1. trigonal SrMn2N2 (P-3m1, #164): DFT (PBE) magnetic moment per atom 0.00 μB per atom
2. cubic K4VBr6 (Im-3m, #229): r²SCAN+U+rVV10 magnetic moment per atom 0.00 μB per atom
3. cubic BTO (BaTiO3) (I-43m, #217): r2SCAN meta-GGA magnetic moment per atom 0.00 μB per atom
4. rhombohedral Ag5F3 (R32, #155): HSE06 hybrid DFT magnetic moment per atom 0.00 μB per atom
5. orthorhombic Eu2CoRhN2 (Pmmm, #47): r2SCAN meta-GGA magnetic moment per atom 1.92 μB per atom
6. monoclinic CuCdBS3 (C2, #5): HSEsol magnetic moment per atom 0.00 μB per atom
7. orthorhombic MgAlSbSe (Pmn2_1, #31): r²SCAN+rVV10 magnetic moment per atom 0.00 μB per atom
8. RhThI (P4/nmm): r²SCAN+rVV10 magnetic moment per atom 0.00 μB per atom